Calculated properties

SevenNet-0 (machine-learned potential) predicts that the point defect Pt_{Ni}[0] (site 3 of 3) in CoPt3Ni2 (C2/m) (36-atom supercell, referenced to the pure elements) has an energy of formation of -0.09 eV.
DFT-HSE06 predicts that the point defect C_{i}[0] in TiCrIr6 (P-6m2) (24-atom supercell, referenced to the pure elements) (remark: doubtful: it includes the strain energy of another functional's geometry) has an energy of formation of 1.76 eV.
DFT-r2SCAN predicts that the point defect v_{Hf}[0] (site 1 of 2) in Hf3Zr2C4N (R-3m) (30-atom supercell, referenced to the pure elements) (remark: doubtful: the cell's symmetry or starting geometry may have kept it from a lower structure) has an energy of formation of 9.11 eV.
optB88-vdW gives the point defect Li_{i}[0] in SnGe11 (Pmm2) (24-atom host supercell, Ge-rich regime) (remark: doubtful: it includes the strain energy of another functional's geometry) an energy of formation of 0.19 eV.
DFT-PBEsol predicts that the point defect v_{Mg}[0] in magnesium hafnate (MgHfO3) (R-3) (70-atom supercell, referenced to the pure elements) has an energy of formation of 9.28 eV.
DFT-PBEsol predicts that a neutral Hf vacancy (site 4 of 4) in Hf5ZrTi2N4 (P1) (36-atom cell, from the pure elements) has an energy of formation of 4.17 eV.
DFT-r2SCAN predicts that the point defect v_{Al}[0] (next to 4 Al, 4 Cu and 4 Mn) in Mn3CuAl4 (P4/mmm) (32-atom supercell, referenced to the pure elements) has an energy of formation of 2.00 eV.
SG4 gives the point defect Mg_{Rh}[0] (site 2 of 4) in Mg3LaRh8 (Cm) (36-atom supercell, referenced to the pure elements) (remark: doubtful: it includes the strain energy of another functional's geometry) an energy of formation of -0.28 eV.
MACE-MPA-0 (machine-learned potential) gives the point defect v_{O}[0] in SrLa2RuO6 (R-3) (30-atom supercell, referenced to the pure elements) an energy of formation of 4.24 eV.
mBEEF predicts that the point defect Fe_{Cr}[0] in Fe2CrCSn (P4/mmm) (30-atom supercell, referenced to the pure elements) (remark: doubtful: it includes the strain energy of another functional's geometry) has an energy of formation of 0.03 eV.
DFT-HSE06 predicts that the point defect v_{Mo}[0] (next to 8 Mo) in NbMo3 (P4/mmm) (32-atom host supercell, Nb-rich regime) (remark: doubtful: it includes the strain energy of another functional's geometry) has an energy of formation of 4.95 eV.
rev-vdW-DF2 gives the point defect Ca_{Ba}[0] in BaCaCuAl (R3m) (28-atom supercell, referenced to the pure elements) (remark: doubtful: it includes the strain energy of another functional's geometry) an energy of formation of 0.02 eV.
PET-OMAD-S (machine-learned potential) predicts that a neutral Rh-on-Al antisite (site 2 of 3) in MgRh4Al3 (P4/mmm) (32-atom cell, from the pure elements) has an energy of formation of 3.32 eV.
DFT-PBEsol gives the point defect F_{i}[0] in Cs3KAu2P2 (Pm) (32-atom supercell, referenced to the pure elements) an energy of formation of -3.84 eV.
DFT-HSE06 predicts that the point defect v_{Pt}[0] in Ba4PtPd2 (I-42d) (28-atom supercell, referenced to the pure elements) (remark: doubtful: it includes the strain energy of another functional's geometry) has an energy of formation of 1.59 eV.
SevenNet-0 (machine-learned potential) predicts that the point defect v_{H}[0] in BaHSI (P6_3mc) (32-atom supercell, referenced to the pure elements) has an energy of formation of 1.23 eV.